First-principles data

* (100) Tl2CaI4 surface [C2/m], film thickness 6.5 Å: r²SCAN (remark: doubtful: it includes the strain energy of another functional's geometry) surface formation energy 0.1 J m⁻²
* LaNi9In2 [P4/mbm], (100) surface, 4.1 Å film: HSE06 (remark: doubtful: it includes the strain energy of another functional's geometry) surface formation energy 1.5 J m⁻²
* (110) Sn2Ag3Au4 surface [C2/m], film thickness 7.7 Å: r2SCAN+D3(BJ) (remark: doubtful: it includes the strain energy of another functional's geometry) surface formation energy 1.1 J m⁻²
* (11-20) Ga4ZnAs4S surface [R3m], film thickness 6.0 Å: mBEEF (remark: doubtful: it includes the strain energy of another functional's geometry) surface formation energy 0.7 J m⁻²